Calculations on gaseous CoCp2 (name: bis(cyclopentadienyl)cobalt) with ωB97M-V//ωB97X-D3(BJ) yield a Co 3d character of the excess-electron orbital in the relaxed anion of 89 %, a C 2p character of the excess-electron orbital in the relaxed anion of 9 % and an RMS radius of the excess-electron orbital in the relaxed anion of 1.1 Å. With ωB97M-V//ωB97X-D3(BJ), we obtain for gaseous Co(CO)(NO)(PH3) (name: carbonyl(nitrosyl)(phosphine)cobalt) (remark: spin-contaminated) a Co 3d character of the excess-electron orbital in the relaxed anion of 87 %, a Co 4s character of the excess-electron orbital in the relaxed anion of 10 % and an RMS radius of the excess-electron orbital in the relaxed anion of 1.0 Å.